DFT results

NbSiTi [#189] was studied in GGA-PBE, where its density equals 5.85 g/cm³, its energy above competing phases equals -21 meV/atom, its cohesive energy equals 6.29 eV/atom and its states at Fermi level equals 0.69 per eV per atom.

thiospinel tricobalt tetrasulfide was studied in GGA-PBE, where its density equals 5.05 g/cm³, its energy above competing phases equals -10 meV/atom, its cohesive energy equals 4.35 eV/atom and its states at Fermi level equals 0.79 per eV per atom. As measured, Co3S4 (Fd-3m) has a density of 4.8772 g/cm³ (linnaeite, spinel type, 298 K, X-ray diffraction).

Ge2LaPt [#63] was studied in r²SCAN, where its density equals 9.39 g/cm³, its cohesive energy equals 5.35 eV/atom and its states at Fermi level equals 0.334 per eV per atom.

Within r²SCAN, GeKLaS4 [#4] is found to have a density of 3.31 g/cm³, an energy above competing phases of -35 meV/atom and a cohesive energy of 4.45 eV/atom.